Computed values

DFT (r2SCAN) gives Sc₄Mg₃In intermetallic (I4/mmm) a mean Bader charge (Sc) of 1.06 e, a mean Bader charge (Mg) of -0.50 e and a mean Bader charge (In) of -2.72 e.
DFT (r2SCAN) predicts that SrMg₃Au₃ intermetallic (P6₃/m) has a mean Bader charge (Sr) of 1.42 e, a mean Bader charge (Mg) of 1.42 e and a mean Bader charge (Au) of -1.89 e.
DFT (r2SCAN) predicts that TaFe₂Pd₉ intermetallic (P4/mmm) has a mean Bader charge (Ta) of 1.65 e, a mean Bader charge (Fe) of 0.83 e and a mean Bader charge (Pd) of -0.37 e.
r2SCAN+rVV10 predicts that NH₄N₅ (Pcca) has a mean Bader charge (N) of -0.34 e and a mean Bader charge (H) of 0.50 e.
r2SCAN+rVV10 gives RbPuSnTe3 (P21/m) a mean Bader charge (Rb) of 0.80 e, a mean Bader charge (Pu) of 1.59 e, a mean Bader charge (Sn) of 0.49 e and a mean Bader charge (Te) of -0.96 e.
DFT (r2SCAN) predicts that Pd₃Pt₁₂Ga intermetallic (P4/mmm) has a mean Bader charge (Pd) of 0.18 e, a mean Bader charge (Pt) of -0.13 e and a mean Bader charge (Ga) of 1.05 e.
DFT (r2SCAN) gives HfNi₂Sn₂ intermetallic (P4/nmm) a mean Bader charge (Hf) of 1.59 e, a mean Bader charge (Ni) of -0.70 e and a mean Bader charge (Sn) of -0.10 e.
DFT (r2SCAN) predicts that Co2IrAl4 (R-3m) has a mean Bader charge (Co) of -2.17 e, a mean Bader charge (Ir) of -3.35 e and a mean Bader charge (Al) of 1.92 e.
r2SCAN+rVV10 predicts that Cs₃Sb₂I₉ (P3̄m1) has a mean Bader charge (Cs) of 0.85 e, a mean Bader charge (Sb) of 1.03 e and a mean Bader charge (I) of -0.51 e.
r2SCAN+rVV10 gives orthorhombic PdSe₂ a mean Bader charge (Pd) of 0.19 e and a mean Bader charge (Se) of -0.09 e.
DFT (r2SCAN) predicts that scandium platinum silicide (Sc₃Pt₄Si₄) (Immm) has a mean Bader charge (Sc) of 1.63 e, a mean Bader charge (Pt) of -1.51 e and a mean Bader charge (Si) of 0.29 e.
r2SCAN+rVV10 predicts that strontium lanthanum phosphide (SrLa₅P₆) (C2/m) has a mean Bader charge (Sr) of 1.43 e, a mean Bader charge (La) of 1.71 e and a mean Bader charge (P) of -1.66 e.
r2SCAN+U predicts that Ba₃Ni₆V₂O₈(AsO₄)₄ (P1) has a mean Bader charge (Ba) of 1.69 e, a mean Bader charge (Ni) of 1.39 e, a mean Bader charge (V) of 2.25 e, a mean Bader charge (As) of 2.77 e and a mean Bader charge (O) of -1.21 e.
DFT (r2SCAN) predicts that KCrTeO₆ (P312) has a mean Bader charge (K) of 0.91 e, a mean Bader charge (Cr) of 2.19 e, a mean Bader charge (Te) of 3.38 e and a mean Bader charge (O) of -1.08 e.
r2SCAN+rVV10 gives Tl₂(HF₂)F (Immm) a mean Bader charge (Tl) of 0.86 e, a mean Bader charge (H) of 0.72 e and a mean Bader charge (F) of -0.81 e.
DFT (r2SCAN) gives YScSe3 (Pnma) a mean Bader charge (Y) of 1.99 e, a mean Bader charge (Sc) of 1.80 e and a mean Bader charge (Se) of -1.26 e.